When the aqueous wet-etch step in which two HF together break the Ti-O bond of the TiO2 model Ti(OH)3-OTi(OH)3 (pathway via initial coordination of the entering group to the metal, an alternative to the lowest one located, 3 additional explicit waters, preassembled etchant at 1 mol/L) is calculated with ωB97M-V/SMD//B3LYP-D4 (remark: this method missed its lab check; the metal has fewer neighbors than in many solids, so may react far more easily than its film; the metal may hold too few waters; ωB97M-V's barriers on metals are below measured ones; forms with a further bridge, which can be much lower, were left out), the effective activation Gibbs energy at 25 °C (maximum rise above the lowest preceding minimum, reactants included) is 54.4 kJ/mol.
We ran ωB97M-V/C-PCM//B3LYP-D4 on H3O⁺-assisted Si–C bond cleavage by HF in the low-k organosilicate cluster model Si(OSiH3)2(OH)-CH3 in aqueous solution (reactants plus 3 explicit H2O, preformed etchant complex conc. 1 M, associative mechanism) (remark: this method missed its lab check) and found that its effective activation Gibbs energy at 25 °C (maximum rise above the lowest preceding minimum, reactants included) is 164.9 kJ/mol and its per-bond log10 TST rate (rate in s⁻¹) for 1 M preassociated etchant at T = 25 °C is -16.1.
We ran ωB97M-V/C-PCM//B3LYP-D4 on the aqueous cleavage of the Si-H bond of SiH(SiH3)(OH)-H (a cluster model of silicon) by OH⁻ (3 further explicit waters, etchant at 1 mol/L, an alternative to the lowest path found, associative path) (remark: this method missed its lab check) and found that its effective activation Gibbs energy at 25 °C (maximum rise above the lowest preceding minimum, reactants included) is 49.6 kJ/mol.
When the aqueous Ge–O cleavage reaction between F⁻ and Ge(OH)3-OSiH3 (a molecular model of the oxide of SiGe) (etchant at 1 mol/L, no additional explicit waters, associative path) is calculated with DLPNO-CCSD(T)/CBS//B3LYP-D4 plus ωB97M-V/SMD solvation (remark: this method missed its lab check; with so few waters the barrier may be far off), the effective activation Gibbs energy at 25 °C (maximum rise above the lowest preceding minimum, reactants included) is 63.4 kJ/mol and the log10 of the reaction rate per bond in 1/s from the Eyring equation at 25 °C with 1 M etchant is 1.7.
When the hydrolysis of the Ge-Ge bond in Ge(OH)2F-GeH3 (a cluster model of germanium) in aqueous solution (extra explicit H2O: 3, medium: pure water, mechanism: direct with no adduct, not the lowest path found) is calculated with r²SCAN-D4/SMD//B3LYP-D4 (remark: this method missed its lab check; a structure keeps a stray imaginary mode; ωB97M-V's barriers for Ge and SiGe are far above those from measured etch rates), the effective activation Gibbs energy at 25 °C (maximum rise above the lowest preceding minimum, reactants included) is 152.3 kJ/mol.
We ran ωB97M-V/C-PCM//B3LYP-D4 on HF2⁻-mediated Si–O bond breaking with NH4⁺ participation in the SiO2 model compound Si(OSiH3)3-OSiH3 in water (reactants plus 3 explicit H2O, preformed etchant complex conc. 1 M, associative mechanism, alt. to lowest path found) (remark: this method missed its lab check) and found that its effective activation Gibbs energy at 25 °C (maximum rise above the lowest preceding minimum, reactants included) is 70.6 kJ/mol.
When the aqueous reaction of HF plus H3O⁺ with B(OH)2-OSi(OH)3 (a cluster representing borosilicate glass) that breaks the B-O bond (3 additional explicit solvent waters, etchant standard state 1 mol/L, etchant pieces together from the start, second alternative route, associative) is calculated with LC-ωPBE-D3(BJ)/SMD//B3LYP-D4 (remark: this method missed its lab check), the effective activation Gibbs energy at 25 °C (maximum rise above the lowest preceding minimum, reactants included) is 50.6 kJ/mol.
We ran ωB97M-V/C-PCM//B3LYP-D4 on the cleavage of the Hf–O bond by aqueous HF2⁻ in the HfF3-OHf(OH)3 cluster model of HfO2 (alternative path (not the lowest found) with the incoming ligand adding to the metal first, 3 extra explicit waters, 1 M etchant) (remark: this method missed its lab check; the metal has fewer neighbors than in many solids, so may react far more easily than its film; the metal may hold too few waters; ωB97M-V's barriers on metals are below measured ones; forms with a further bridge, which can be much lower, were left out) and found that its effective activation Gibbs energy at 25 °C (maximum rise above the lowest preceding minimum, reactants included) is 57.1 kJ/mol.
We ran LC-ωPBE-D3(BJ)/SMD//B3LYP-D4 on rupture of the B-O bond between BF3 and OSiH3 in the monoanionic borosilicate glass cluster by H2O in water (3 further explicit waters, in pure water, an alternative to the lowest path found, dissociative path) (remark: this method missed its lab check; rough, as a constrained structure stands in for a saddle) and found that its effective activation Gibbs energy at 25 °C (maximum rise above the lowest preceding minimum, reactants included) is 174.1 kJ/mol.
When the aqueous cleavage of the Ge-O bond of Ge(GeH3)(OH)2-OGeH3 (a cluster model of germanium's native oxide) by OH⁻ (3 further explicit waters, etchant at 1 mol/L, associative path) is calculated with ωB97M-V/C-PCM//B3LYP-D4 (remark: this method missed its lab check), the effective activation Gibbs energy at 25 °C (maximum rise above the lowest preceding minimum, reactants included) is 18.0 kJ/mol and the log10 of the reaction rate per bond in 1/s from the Eyring equation at 25 °C with 1 M etchant is 9.6.
We ran r²SCAN-D4/SMD//B3LYP-D4 on the aqueous cleavage of the Si-O bond of Si(CH2OH)(OH)2-OSiH3 (a cluster model of a low-k film or a silane's monolayer) by OH⁻ (extra explicit waters: 3, etchant: 1 M, mechanism: associative) (remark: this method missed its lab check) and found that its effective activation Gibbs energy at 25 °C (maximum rise above the lowest preceding minimum, reactants included) is 49.5 kJ/mol and its log10 of the reaction rate per bond in 1/s from the Eyring equation at 25 °C with 1 M etchant is 4.1.
When hydrolytic cleavage of the aluminum–phosphorus bond of the AlP model compound Al(OH)2(H2O)-PH2 by H2O in an aqueous medium (3 further explicit waters, in pure water, an alternative to the lowest path found, hydrolysis) is calculated with ωB97M-V/SMD//B3LYP-D4 (remark: this method missed its lab check; the metal has fewer neighbors than in many solids, so may react far more easily than its film; the metal may hold too few waters; ωB97M-V's barriers on metals are below measured ones), the effective activation Gibbs energy at 25 °C (maximum rise above the lowest preceding minimum, reactants included) is 49.2 kJ/mol.
When the aqueous cleavage of the Zr-O bond of Zr(OH)2F-OZr(OH)3 (a cluster model of ZrO2) by H2O2 (keeping its O-O bond) (3 further explicit waters, etchant at 1 mol/L, a path on which the metal first binds the new group) is calculated with r²SCAN-D4/SMD//B3LYP-D4 (remark: this method missed its lab check; the metal has fewer neighbors than in many solids, so may react far more easily than its film; the metal may hold too few waters; ωB97M-V's barriers on metals are below measured ones; forms with a further bridge, which can be much lower, were left out), the effective activation Gibbs energy at 25 °C (maximum rise above the lowest preceding minimum, reactants included) is 47.8 kJ/mol and the log10 of the reaction rate per bond in 1/s from the Eyring equation at 25 °C with 1 M etchant is 4.4.
When the reaction of HF and H3O⁺ with Ge(OH)3-GeH3 in water breaking the Ge-Ge bond (cluster model of Ge) (reactants plus 3 explicit H2O, preformed etchant complex conc. 1 M, associative mechanism) is calculated with PBE0-D3(BJ)/SMD//B3LYP-D4 (remark: this method missed its lab check; ωB97M-V's barriers for Ge and SiGe are far above those from measured etch rates), the effective activation Gibbs energy at 25 °C (maximum rise above the lowest preceding minimum, reactants included) is 174.2 kJ/mol and the per-bond log10 TST rate (rate in s⁻¹) for 1 M preassociated etchant at T = 25 °C is -17.7.
We ran ωB97M-V/SMD//B3LYP-D4 on the aqueous oxidation of the Si-B bond of SiH2(OH)-BH3⁻ (a cluster model of boron-doped silicon) by H2O2 with NH3 (alternative pathway (not the lowest found), stepwise oxidation, +3 explicit H2O, 1 M etchant preassociated) (remark: this method missed its lab check) and found that its effective activation Gibbs energy at 25 °C (maximum rise above the lowest preceding minimum, reactants included) is 111.6 kJ/mol.
When aqueous-phase Si–Cl cleavage through NH3 attack on a Si(SiH3)3–Cl cluster representing silicon after halogen etching (extra explicit waters: 3, etchant: 1 M, mechanism: associative) is calculated with DLPNO-CCSD(T)/CBS//B3LYP-D4 plus ωB97M-V/SMD solvation (remark: this method missed its lab check; rough, as its top isn't a saddle), the effective activation Gibbs energy at 25 °C (maximum rise above the lowest preceding minimum, reactants included) is 48.8 kJ/mol and the log10 of the reaction rate per bond in 1/s from the Eyring equation at 25 °C with 1 M etchant is 4.3.
When the aqueous cleavage of the Si-N bond of SiF3-N(SiH3)2 (a cluster model of silicon nitride) by two HF (3 further explicit waters, etchant at 1 mol/L, its parts already together, an alternative to the lowest path found, associative path) is calculated with ωB97M-V/SMD//B3LYP-D4 (remark: this method missed its lab check; ωB97M-V's Si-N barriers are far below those from measured etch rates), the effective activation Gibbs energy at 25 °C (maximum rise above the lowest preceding minimum, reactants included) is 39.4 kJ/mol.
We ran ωB97M-V/SMD//B3LYP-D4 on Si–Si bond rupture on H₂O attack in aqueous medium (silicon represented by the cluster Si(SiH3)(OH)2–SiH3) (1 further explicit water, in pure water, an alternative to the lowest path found, direct path with no adduct) (remark: this method missed its lab check) and found that its effective activation Gibbs energy at 25 °C (maximum rise above the lowest preceding minimum, reactants included) is 115.2 kJ/mol.
We ran LC-ωPBE-D3(BJ)/SMD//B3LYP-D4 on the cleavage of the Si–N bond of the silicon nitride cluster model Si(OH)3-NHSiH3 by HF in aqueous solution (extra explicit waters: 2, etchant: 1 M, mechanism: associative) (remark: this method missed its lab check; ωB97M-V's Si-N barriers are far below those from measured etch rates) and found that its effective activation Gibbs energy at 25 °C (maximum rise above the lowest preceding minimum, reactants included) is 58.7 kJ/mol and its log10 of the reaction rate per bond in 1/s from the Eyring equation at 25 °C with 1 M etchant is 2.5.
When the aqueous cleavage of the Si-O bond of SiH(GeH3)2-OH (a cluster model of SiGe) by F⁻ (3 further explicit waters, etchant at 1 mol/L, associative path) is calculated with ωB97M-V/SMD//B3LYP-D4 (remark: this method missed its lab check; rough, as its top isn't a saddle), the effective activation Gibbs energy at 25 °C (maximum rise above the lowest preceding minimum, reactants included) is 88.6 kJ/mol, the log10 of the reaction rate per bond in 1/s from the Eyring equation at 25 °C with 1 M etchant is -2.7 and the common logarithm of the per-bond second-order rate constant k2 in L mol⁻¹ s⁻¹ (Eyring theory, 25 °C, infinite dilution) is -2.7.
When the aqueous cleavage of the In-O bond of In(OH)2(H2O)-OIn(OH)2(H2O) (a cluster model of In2O3) by H3PO4 (3 further explicit waters, etchant at 1 mol/L, an alternative to the lowest path found, a path on which the metal first binds the new group) is calculated with ωB97M-V/SMD//B3LYP-D4 (remark: this method missed its lab check; the metal has fewer neighbors than in many solids, so may react far more easily than its film; the metal may hold too few waters; ωB97M-V's barriers on metals are below measured ones; forms with a further bridge, which can be much lower, were left out), the effective activation Gibbs energy at 25 °C (maximum rise above the lowest preceding minimum, reactants included) is 47.5 kJ/mol.
We ran r²SCAN-D4/SMD//B3LYP-D4 on the aqueous oxidation of the Si-Si bond of Si(OH)3-SiH2BH3⁻ (a cluster model of boron-doped silicon) by H2O2 (+3 explicit H₂O, c(etchant) = 1 mol/L, stepwise oxidation, alternative to the most favorable path found) (remark: this method missed its lab check) and found that its effective activation Gibbs energy at 25 °C (maximum rise above the lowest preceding minimum, reactants included) is 76.2 kJ/mol.
We ran r²SCAN-D4/SMD//B3LYP-D4 on the rupture of the Si–N linkage of Si(NH2)2(OH)–NH2 (a molecular model of silicon nitride) by HF and H3O⁺ acting together in water (reactants plus 3 explicit H2O, preformed etchant complex conc. 1 M, associative mechanism, alt. to lowest path found) (remark: this method missed its lab check; ωB97M-V's Si-N barriers are far below those from measured etch rates) and found that its effective activation Gibbs energy at 25 °C (maximum rise above the lowest preceding minimum, reactants included) is 40.6 kJ/mol.
We ran LC-ωPBE-D3(BJ)/SMD//B3LYP-D4 on the cleavage of the Ti-O bond in Ti(OSiH3)2(OH)-OSiH3 (a model cluster for Ti silicate) by aqueous HF (1 M etchant, 3 more waters treated explicitly, bond from the metal to the incoming group forms first) (remark: this method missed its lab check; the metal has fewer neighbors than in many solids, so may react far more easily than its film; the metal may hold too few waters; ωB97M-V's barriers on metals are below measured ones; forms with a further bridge, which can be much lower, were left out) and found that its effective activation Gibbs energy at 25 °C (maximum rise above the lowest preceding minimum, reactants included) is 49.6 kJ/mol and its log10 of the reaction rate per bond in 1/s from the Eyring equation at 25 °C with 1 M etchant is 4.1.